Simulation summary

compound  case  theory  remark  result
HCO on C₆H₆-precovered Mo(110) (1.7 C₆H₆/nm²)  A = 1.75 nm²  optB88-vdW//rev-vdW-DF2  the same calculation in rev-vdW-DF2 missed its lab check on clean surfaces  formation energy (gas-phase references: CH₄, H₂O, H₂) 0.13 eV
atomic O adsorbed on Ru(10-15) precovered with 1.2 dmpd per nm²  1.69 nm² cell, dmpd: 2,4-dimethylpentadienyl  rev-vdW-DF2  this method missed its lab check on clean surfaces  formation energy ΔE_f with respect to gaseous H₂O and H₂ -0.79 eV